Calculated properties

Compound, System, Method, ⟨d⟩ of the stretching bonds [angstrom], Cartesian force constant of the bonded pair projected onto the bond axis [eV/Å²], Share of the assigned vibration in the band [%]
α-cristobalite SiO2(101) with 4.9 single silanols per nm², "band of the Si-O stretch of OH bonded to Si (mixed with the bend of OH bonded to Si; motion of the slab's own bonds; 5 modes per cell) at the reacting site before the step O-H* + Ir(EtCp)(cod) → O-Ir(cod)* + EtCpH (cod = 1,5-cyclooctadiene), 1.6 nm² cell", r²SCAN+rVV10, 1.630, 26.4, 51